{"formula": "BiCsLi₆O₆", "sg": "R3̄m", "xc": "DFT (r2SCAN)", "computed band gap Eg [eV]": 2.3}
{"formula": "Au₃La₂Rh", "sg": "Pmm2", "xc": "DFT (r2SCAN)", "Bader volume averaged over La sites [Å³]": 21.8, "Bader volume averaged over Rh sites [Å³]": 22.5, "Bader volume averaged over Au sites [Å³]": 26.4}
{"formula": "Ge₂Sn₂Zr₅", "sg": "Cmce", "xc": "DFT (r2SCAN)", "interband ε2 at 3 eV": 15, "interband ε2 at 5 eV": 9.8}
{"formula": "Cs₂N₆O₁₈Th", "sg": "P2₁/c", "xc": "DFT (r2SCAN)", "mean Bader effective charge QB of Cs [e]": 0.95, "mean Bader effective charge QB of Th [e]": 2.86, "mean Bader effective charge QB of N [e]": 0.90, "mean Bader effective charge QB of O [e]": -0.56}
{"formula": "Se₈Ti₄Zr", "sg": "R3̄m", "xc": "DFT (r2SCAN)", "resistivity × MFP, worst axis [×10⁻¹⁶ Ω m²]": 59.4, "spin polarisation of the current [%]": -38}
{"formula": "KNaS₃Sn", "sg": "Cmcm", "xc": "r²SCAN+rVV10 shifted to the HSE06 gap", "real part of the refractive index for E ∥ a at 589 nm": 2.27, "refractive index n along [010] at λ = 589 nm": 2.19, "refractive index along the c axis at 589 nm": 2.20}
{"formula": "AlH₁₂O₁₂SbZn₂", "sg": "P3̄", "xc": "r²SCAN+rVV10", "hole effective mass in the ab plane [m₀]": 1.7}
{"formula": "Ge₂LaYZn₂", "sg": "P6₃/mmc", "xc": "DFT (r2SCAN)", "La 5d electron count per atom (filled states)": 2.5, "occupied La 5d band centre relative to EF [eV]": -1.97, "La 4f electron count per atom (filled states)": 0.1, "occupied La 4f band centre relative to EF [eV]": -1.84, "Y 4d electron count per atom (filled states)": 2.1, "occupied Y 4d band centre relative to EF [eV]": -2.56}
{"formula": "GaInO₆Te", "sg": "P3̄1c", "xc": "DFT (r2SCAN)", "electron effective mass in the ab plane [m₀]": 0.25, "electron effective mass along c [m₀]": 0.27}
{"formula": "Ca₂LaSrTe₄", "sg": "P2/m", "xc": "r²SCAN+rVV10", "bare conduction-electron plasma energy Ep [eV]": 2.87, "smallest principal value of unscreened ħω_p [eV]": 2.71, "position of the lowest plasmon resonance [eV]": 1.09, "interband threshold energy Eib [eV]": 0.78, "spectral width of the transmission window above the plasmon [eV]": 0.00, "percentage of solar radiation absorbed by an opaque slab [%]": 76}
{"formula": "CaO₆P₂", "sg": "P2₁/c", "xc": "DFT (r2SCAN)", "mh* (∥ c) [m₀]": 4.0, "mh* (∥ b) [m₀]": 18}
{"formula": "Al₉Ca₂Cu₃", "sg": "C2/c", "xc": "DFT (r2SCAN)", "resistivity × MFP, worst axis [×10⁻¹⁶ Ω m²]": 24.4}
{"formula": "La8PtIn2", "sg": "C2/m", "xc": "DFT (r2SCAN)", "ωp [eV]": 2.14, "√⟨v_F²⟩ [×10⁵ m/s]": 2.52, "figure of merit ρ0λ [×10⁻¹⁶ Ω m²]": 28.8, "ωp,min [eV]": 1.74, "largest principal plasma frequency [eV]": 2.35, "ρ × λ (best axis) [×10⁻¹⁶ Ω m²]": 24.7}
{"formula": "BiCl₆KV", "sg": "P3̄1c", "xc": "r²SCAN+U+rVV10", "hole effective mass in the ab plane [m₀]": 16, "mh* (∥ c) [m₀]": 18}
{"formula": "BaFeN₃", "sg": "C2/m", "xc": "DFT (r2SCAN)", "elastic constant C44 [GPa]": 8.8, "elastic constant C55 [GPa]": 16.9, "elastic constant C66 [GPa]": 6.1, "elastic constant C15 [GPa]": -2.7, "elastic constant C25 [GPa]": 3.0, "elastic constant C35 [GPa]": 10.4}
{"formula": "Al₉Ni₂", "sg": "P2₁/c", "xc": "DFT (r2SCAN)", "colour parameter L*": 88, "a* value": -1, "yellowness (b*)": -1, "colour coordinate C* (CIELAB)": 2}